DFT results

the electron-attachment-induced cleavage of vapor-phase TeI3 into neutral TeI2 and the atomic iodine anion was studied in CCSD(T)//ωB97X-D3(BJ) (remark: not checked against measurements), where its thermochemical threshold Eth(0 K) equals -2.49 eV. Within r²SCAN-D4//ωB97X-D3(BJ), electron-impact ion-pair formation from gas-phase GeH3F giving GeH3⁺ and F⁻ (remark: not checked against measurements) is found to have a thermochemical threshold Eth(0 K) of 10.13 eV.